compound & symmetry & system & method & result \\
\hline
Ga$_{4}$AlAs$_{4}$Sb & Imm2, no. 44 & -3.6% uniaxial strain along [001] & PBE0 & calculated band gap E$_{g}$ 1.3 eV \\
RuCo & Pm, no. 6 & - & r2SCAN meta-GGA & net spin moment 0.9 μ_B/atom \\